## monoclinic HfO2 (-111) surface, originally unterminated, in which S replaces O at 3.1 per square nanometre, recoil ejection of S from the surface, primary knock-on atom S in the topmost position, 2 S–Hf bonds to the slab, directed along the normal toward vacuum, 1.31 nm² cell, 0 K
r2SCAN molecular dynamics results
remark: not checked against measurements
outward kinetic energy left to the S once it has escaped (estimated after a recoil of 7.964 eV): 0.24 eV
outward kinetic energy left to the S once it has escaped (estimated after a recoil of 10.3 eV): 2.77 eV